First-principles data

PbSn$_4$Se$_5$ (C2/m), (001)-plane biaxial strain: +1.2% / GAM / E$_{strain}$: 1.999 meV per atom / average in-plane stress (σ$_{xx}$ + σ$_{yy}$)/2 (tensile > 0): 0.895 GPa
ZnCd$_4$Se$_2$Te$_3$ (Cm), at the lattice parameters of ZnHg$_4$Se$_2$Te$_3$ / DFT-PBEsol / calculated min. direct gap: 0.304 eV
SrSnSe$_2$ (Cm) / vdW-DF / calculated E$_g$: 0.73 eV
Sc2O3 (Pbca), +2.4% biaxial strain in the (100) plane / hybrid DFT (HSE06) (remark: doubtful) / harmonic mean of the directional hole effective masses: 1.323 m_e
W4Te5S3 (Cm) / DFT (r2SCAN) (remark: doubtful: it includes the strain energy of another functional's geometry) / formation energy from the elements: -0.37 eV per atom
KAgCdS$_2$ (P2/c) / DFT (r2SCAN) / formation energy from the elements: -0.81 eV per atom
YCoNiAs2 (P4/nmm) / SOGGA / density of states within about 0.2 eV of the Fermi energy: 0.488 states/eV per atom
CuAuAl$_2$Te$_4$ (I$\bar{4}$), 2 GPa / DFT-PBEsol / atomic volume: 27.2 Å³ per atom